First-principles data

Task: estimate the r²SCAN result for a (110)-oriented surface of B2 FeCo (space group Pm-3m, No. 221).
Answer: work function Φ 4.92 eV